Ba2SeH2 (space group P-3m1), (10-11) surface, 6.9 Å film by r²SCAN => theoretical VBM–CBM gap 2.46 eV
tetragonal ZrMoN (space group P4/nmm, #129) by r²SCAN-L => theoretical VBM–CBM gap 0.00 eV